DFT results

Formula  Space group  Method  Result  measured
pilsenite (Bi$_4$Te$_3$)  R$\bar{3}$m, no. 166  PET-OMAD-S (machine-learned potential)  ΔE$_f$ -0.17 eV atom⁻¹  -
ScZrRuIr  F-43m  HSE06  density of electronic states g(E) within roughly 0.2 eV on either side of the Fermi level 0.154 states/eV per atom  -
LuAg$_2$  I4/mmm, no. 139  r2SCAN  density 10.79 g/cc; average nearest-neighbor distance 2.972 Å; unit-cell parameter a 3.633 Å; unit-cell parameter c 9.113 Å; average distance from the Lu site to its 10 nearest neighbors 3.000 Å  a = 3.628, c = 9.113 Å (MoSi2 type)
La$_3$SbBiAs  C2/c, no. 15  GAM  density of electronic states g(E) within roughly 0.4 eV on either side of the Fermi level 0.375 states/eV per atom  -